DFT results

Compound, Symmetry, Functional, Computed band gap [eV]
Mg10Zn5RuF32, Pmmm, DFT (r2SCAN), 1.68
GdIn7TeSe19, P1, hybrid DFT (HSE06), 1.87
ordered Ge0.25Si0.75C, P63mc, hybrid DFT (HSE06), 3.21
MgCdHfO4, P4122, hybrid DFT (HSE06), 4.48